1. surface-bound MoONCl2 on (001)-oriented, Mo/N-terminated beta-phase Mo2N: RPBE//rev-vdW-DF2 (remark: the same calculation in rev-vdW-DF2 missed its lab check) formation energy (against Mo(s), HCl(g), NH3(g), H2O(g) and H2(g)) -3.06 eV
2. AlClF(ads) on RuAl(100) with Al termination: rev-vdW-DF2 (remark: this method missed its lab check) formation energy (against Al(s), HCl(g), HF(g) and H2(g)) -3.48 eV